crystal	system	method	remark	core-level O 1s binding-energy shift (relative to its element's mean in the defect-free film) [eV]
amorphous InGaZnO4 of low density (4.75 g/cm³)	O atom (neighbours Ga at 1.81 Å (which has 4 O), Zn at 2.03 Å (4 O), In at 2.12 Å (4 O); 3.02 Å from the defect) at an O vacancy holding one H (charge +1; as H on metal; the missing O was bonded to 1 In and 2 Ga; nearest metals In at 2.0 Å, Ga at 2.7 Å, Ga at 2.9 Å, Zn at 3.2 Å and Zn at 3.3 Å)	LAK ΔSCF on r²SCAN geometries	not checked against measurements; a learned potential made the glass; includes a lasting rearrangement of the glass; without the cell's charged background, about 0.2 eV higher per unit of positive charge	-0.29